transition-state theory on r2SCAN+rVV10 (no better than guessing on published processes) run on clean Mo(110) surface versus an a-HfO2 surface with 6.7 OH groups per nm², initial uptake of MoOCl4 with no inhibitor, partial pressure of the precursor: 10 Pa (remark: this method missed its lab check on sticking probabilities; first steps on ideal surfaces, not a film's selectivity; one patch of a glass that a learned potential made; this approach missed its lab check on selectivity; uptake on HfO2 may be too low; uptake on Mo(110) may be too high) finished: log10 of the relative uptake rate on Mo(110) versus HfO2 at 250 °C = 1.5, log10 of the relative uptake rate on Mo(110) versus HfO2 at 400 °C = 2.1, log10 of the relative uptake rate on Mo(110) versus HfO2 at 550 °C = 3.2